With r²SCAN+rVV10, we obtain for Cd2Pb3S3Se2 (space group Imm2) a mean atomic volume of 32.2 A^3/atom.

Calculations on Ti4PdInC2 (space group P-6m2) with PET-OMAD-S (machine-learned potential) yield a lowest zone-center optical phonon frequency (negative if imaginary) of 67.20 1/cm.